Calculated properties

Zn2(TeO3)F2 (Pnma) by r²SCAN → electronic permittivity 3.57, ionic permittivity 7.32, refractive index 1.89, birefringence 0.099, reflectance below the gap 0.095, electronic polarisability 10.9 Å³ per formula unit
CoAsO4 (C2/m) by r²SCAN+U and r²SCAN+U+rVV10 → electronic permittivity 4.68, ionic permittivity 4.62, refractive index 2.16, birefringence 0.731, reflectance below the gap 0.135, electronic polarisability 8.06 Å³ per formula unit